Task: estimate the r2SCAN+rVV10 result for a freestanding (010)-oriented Hf0.5Zr0.5O2 thin film 8 cation layers thick, cut from the ferroelectric orthorhombic Pca2_1 phase (c as the polar axis, Hf and Zr alternating plane by plane, 2 O removed from each face of the 27 Å² slab cell with 2 F added for each one) (remark: not checked against measurements; the k-mesh can miss a band edge).
Answer: mean electron affinity χ of the two faces, referenced to the bulk conduction band minimum 3.24 eV

Q: What does LAK on r2SCAN geometries give for an O atom (neighbours Zn at 1.89 Å (which has 4 O), Zn at 1.99 Å (5 O), In at 2.15 Å (5 O), In at 2.39 Å (4 O); 3.57 Å from the defect) at an O vacancy (charge 0; the missing O was bonded to 2 In and 1 Ga; nearest metals In at 1.7 Å, In at 1.9 Å, Ga at 2.3 Å, In at 3.3 Å and In at 3.7 Å) in amorphous 3:1:2 indium-gallium-zinc oxide (remark: such values missed their lab check; a learned potential made the glass; it may ionize in a larger cell)?
A: The NQCC C_Q for ¹⁷O is 1.85 MHz and the quadrupole asymmetry parameter η is 0.82.

Q: What does DFT (PBEsol) give for Gd-Ta co-doped m-HfO2 (P21/c), 6.25 cat% Gd and 6.25 cat% Ta (fully relaxed, single Hf28Gd2Ta2O64 SQS) (remark: not checked against measurements)?
A: The shortest cell edge in the pseudocubic setting is 5.112 angstrom, the intermediate edge length of the pseudocubic cell is 5.193 angstrom and the largest of the three pseudocubic cell lengths is 5.282 angstrom.

Task: estimate the r2SCAN+rVV10 result for polar orthorhombic (Pca21) HfO2 with Lu on 3.12% of the cation sites and Nb on 3.12% of the cation sites (unstressed, one Hf30LuNbO64 SQS, +P to −P along the lowest unconstrained path located, 32 f.u. switched).
Answer: saddle-point volume per cation site 32.90 Å3 and calculated band-gap energy (at the transition state) 3.61 eV

Task: estimate the DFT (r2SCAN) result for the asymmetric 22.6° grain boundary (13 -11 3)/(7 13 -9) (Σ13) in L12 Al3Sc.
Answer: radius of the largest empty sphere, measured to the nearest nucleus 2.44 angstrom

Q: What does HSE06 ΔSCF on r2SCAN+rVV10 geometries give for a C atom (in C3H9Si; bonded to 3 H and Si; one of 3 alike) of the adsorbed product of the step SiMe3(NMe2) → SiMe3* + NMe2* on clean anatase TiO2(101) (0.86 nm⁻² coverage) (remark: its lab check passed, but had no case like this; the product may have lower forms)?
A: The BE(C 1s) relative to E_vac of the surface prior to adsorption (single-line experimental calibration) is 289.62 eV.

Task: estimate the r2SCAN+rVV10 result for ZrCl4 on Si(100)-(2×1) bearing a NH2–H pair on every dimer in the same-side (non-alternating) arrangement along the row (non-dissociative adsorption, θ = 0.85 nm⁻²).
Answer: sum of the net atomic Bader charges over the adsorbate -0.16 e and adsorption-induced change in vacuum level, ΔE_vac 1.38 eV

Task: estimate the DFT (PBEsol) result for the band of the Si-N stretch of NH2 bonded to Si (mixed with the motion of the slab's own bonds; one mode per cell) at the reacting site before the step N-H* + Si(nPr)Cl3 → N-Si(nPr)Cl2* + HCl on β-Si3N4(0001) with NH2 and NH coverages of 6.0 and 6.0 nm⁻² (computational cell 1.5 nm² in area) (remark: not checked against measurements).
Answer: absolute IR intensity A per cell (E-field perpendicular to the surface) 14 km/mol

Q: What does DFT (r2SCAN) give for an extra Ca atom in amorphous SiOₓ with x = 1.5 (charge +1, Fermi level at mid-gap, mean over cells' lowest sites) (remark: not checked against measurements; the glass is a bond-switching model; the glass settled further in some cells)?
A: The formation energy in the Ca-rich limit (bulk Ca reference) is -0.44 eV and the incorporation energy relative to an isolated Ca atom is -2.54 eV.

Q: What does transition-state theory on rev-vdW-DF2//r2SCAN+rVV10 give for the reaction O-H* + SiHCl3 → O-SiCl3* + H2 on amorphous Al2O3 with 7.2 OH/nm² (surface cell area 1.11 nm², p = 10 Pa) (remark: this method missed its lab check on sticking probabilities; a higher saddle may lie on the way; includes a surface proton's move; one patch of a glass that a learned potential made; other bonds change too; the slab has a lower form; with estimated vibrations)?
A: The lg(r_net / s⁻¹) per site, competing pathways excluded, T = 150 °C is 1.8, the lg(r_net / s⁻¹) per site, competing pathways excluded, T = 250 °C is 1.3, the lg(r_net / s⁻¹) per site, competing pathways excluded, T = 350 °C is 1.0 and the lg(r_net / s⁻¹) per site, competing pathways excluded, T = 450 °C is 0.8.

Q: What does HSE06 on r2SCAN geometries give for an O atom (bonded to 1 In, 1 Ga and 2 Zn; 3.55 Å from the defect) at an O vacancy holding one H (charge +1; as H on metal; the missing O was bonded to 1 In, 1 Ga and 2 Zn; nearest metals Ga at 1.9 Å, Zn at 2.4 Å, Zn at 2.5 Å, In at 2.8 Å and Ga at 3.3 Å) in amorphous phase of InGaZnO4 (270 K/ps quench) (remark: such values missed their lab check; a learned potential made the glass)?
A: The NQCC C_Q for ¹⁷O is -1.78 MHz.

Task: estimate the hybrid DFT (HSE06) result for N_{O} in monoclinic HfO2 (P21/c, monoclinic) (3-coordinate O site, mean O–Hf bond length 2.08 Å, spin-only moments 1 μB (charge +2) and 0 μB (charge +1), charge +1 in a higher-lying local minimum) (remark: it has rearranged away from the named sites; one charge is never the lowest (negative U); such energies were too low in their lab check).
Answer: vertical emission energy for radiative electron capture at charge state +2 2.32 eV and vertical excitation energy from the defect level to the CBM, initial charge state +1 5.37 eV

Q: What does ωB97M-V with measured sublimation enthalpies give for the reaction Ru(C2H5)Cp(CO)2(g) + 19 O3(g) → Ru(s) + 7 CO2(g) + 2 CO(g) + 19 O2(g) + 5 H2O(g) (remark: this method missed its lab check)?
A: The ΔH_r at 298 K is -76.62 eV.

Task: estimate the PBE0-D3(BJ)/SMD//B3LYP-D4 with no outer waters result for the aqueous conversion of [MoF6(H2O)] (capped trigonal prismatic, singlet) to [MoF6(H2O)2] (dodecahedral, singlet) (liquid water as the balancing species) (remark: not checked against measurements).
Answer: standard free energy change ΔG° at 25 °C 25.0 kJ mol⁻¹

Q: What does DFT (r2SCAN) give for an O atom (bonded to 2 In, 1 Ga and 1 Zn; 3.49 Å from the defect) at an O vacancy holding one H (charge +1; as H on metal; the missing O was bonded to 1 In, 1 Ga and 1 Zn; nearest metals Zn at 1.8 Å, In at 2.2 Å, Ga at 2.7 Å, Zn at 3.3 Å and Zn at 3.7 Å) in amorphous 1:3:2 indium-gallium-zinc oxide (remark: not checked against measurements; a learned potential made the glass; without the cell's charged background, about 0.2 eV higher per unit of positive charge; with the core hole its sign may differ)?
A: The initial-state O 1s core-level binding energy shift relative to the O average in the defect-free film is 0.49 eV and the ΔE_B(O 1s, initial state) with respect to the same site in the defect-free cell is 0.01 eV.

Task: estimate the harmonic transition-state theory on RPBE//rev-vdW-DF2 result for the reaction Al(EtCp)Cl* → AlCl* + (EtCp)* on Al-terminated RuAl(100) (remark: no saddle, and the path may rise further).
Answer: log10 k_f(200 °C) in s⁻¹ 8.1, log10 k_f(300 °C) in s⁻¹ 8.8, log10 k_f(400 °C) in s⁻¹ 9.3 and lg(k_rev/s⁻¹) at 300 °C, site-normalised, unit coverages 8.6

Task: estimate the HSE06 (relaxed in HSE06) result for the O-site N dopant in amorphous InGaZnO (In/Ga/Zn = 4/2/3) (E_F = E_CBM, chemical potentials from ½N2 and ½O2, O site with bonds of 1.82 Å to Ga, 1.97 and 2.02 Å to Zn and 2.26 Å to In before substitution) (remark: a learned potential made the glass; not checked against measurements, and a related check on crystals missed; one site in one model).
Answer: E^f (q = +1) 5.98 eV, E^f (q = 0) 5.14 eV and E^f (q = -1) 4.10 eV

Task: estimate the DFT-LDA result for Hf0.5Zr0.5O2 (polar orthorhombic Pca2₁) doped with Ga on 6.25% of the cation sublattice and charge-balanced by vacancies on 1.56% of O sites (ε = +2% (biaxial), (001) film, Hf15Zr15Ga2O63 SQS supercell, uniform P reversal, oxygen moving across the cation planes via a Pbcm structure) (remark: not checked against measurements).
Answer: ferroelectric switching energy barrier 146.3 meV per formula unit, energy of the switched state referenced to the as-built state, dopants staying on the same sites 5.6 meV per formula unit and P_s along c (ΔP/2) 71.7 μC cm⁻²

Q: What does ωB97X-D3(BJ) give for gaseous SnH2I (name: dihydridoiodotin)?
A: The zero-point vibrational energy (ZPVE) is 0.356 eV.

Q: What does r2SCAN + harmonic transition-state theory give for migration of the hydrogen interstitial in Zr (P63/mmc, hexagonal) (slowest diffusion direction, almost isotropic, tunneling neglected) (remark: this method missed its lab check on activation energies)?
A: The log10 of the diffusion coefficient in m²/s at 100 °C is -12.5, the log10 of the diffusion coefficient in m²/s at 400 °C is -9.7, the log10 of the diffusion coefficient in m²/s at 800 °C is -8.4, the apparent activation energy of the diffusion coefficient at 400 °C is 0.46 eV and the common logarithm of the diffusion frequency factor D₀ in m²/s at 400 °C is -6.3.

Task: estimate the r2SCAN+rVV10 result for the etch step (*Ge)2(*SiH)GeH + H2O(g) → (*Ge)(*SiH)GeH(OH) + *GeH (H2O breaking the Ge-Ge back bond) on Si0.5Ge0.5(100)-(2×1), with one H on each dimer atom (1.22 nm² cell) (remark: one random arrangement of the alloy).
Answer: ZPE correction to the activation energy from the adsorbed state -0.10 eV, ΔZPE of the transition state relative to the separated reactants -0.05 eV, zero-point energy change upon adsorption prior to reaction 0.05 eV and ΔZPE of reaction (separated reactants → product) -0.01 eV

Q: What does LDA + Kubo-Greenwood on PBEsol geometries give for randomly placed Si atoms on Co sites in Co (P63/mmc, hexagonal) (c = 6.2/100 per lattice site, FM starting guess, static ions, averaged over current directions, 1/ρ = 1/ρ_↑ + 1/ρ_↓) (remark: not checked against measurements; the extrapolation to zero broadening is over 20% unsure; spin mixing could raise it)?
A: The residual resistivity ρ_0 is 23.2 μΩ cm and the residual resistivity per unit defect concentration is 3.7 μΩ cm per % of sites.

Q: What does rev-vdW-DF2 give for a 4-layer stack of H-MoTe2 in AbA BcB CaC AbA stacking (notation starts at the bottom, capitals mark anions, charge added by symmetric dual gating, carriers thermalized at 300 K, structure kept fixed) (remark: not checked against measurements)?
A: The fraction of carriers in layer 3 from the bottom at an electron density of 1×10¹³ cm⁻² is 0.22, the fraction of carriers in layer 4 from the bottom at an electron density of 1×10¹³ cm⁻² is 0.07, the fraction of carriers in layer 1 from the bottom at an electron density of 3×10¹³ cm⁻² is 0.32, the fraction of carriers in layer 2 from the bottom at an electron density of 3×10¹³ cm⁻² is 0.32, the fraction of carriers in layer 3 from the bottom at an electron density of 3×10¹³ cm⁻² is 0.23 and the fraction of carriers in layer 4 from the bottom at an electron density of 3×10¹³ cm⁻² is 0.12.

Q: What does HSE06 ΔSCF on HSE06+D3(BJ) geometries give for an O atom (bonded to 1 S at 1.57 Å and 1 Si at 1.69 Å with an angle of 148°; 0.0 Å from the defect's centre; 0.3 Å into the amorphous SiO2 from the interface) at an O dangling bond (backed by one Si) (charge +1; 0.3 Å into the amorphous SiO2 from the interface) in a stack of single-layer MoS2 with an amorphous SiO2 overlayer (remark: atoms' shifts narrowly missed their lab check; one small model of the interface; atoms move off their sites)?
A: The O 1s core-level shift with respect to the mean binding energy in the interior of a-SiO2 without the defect is 0.76 eV.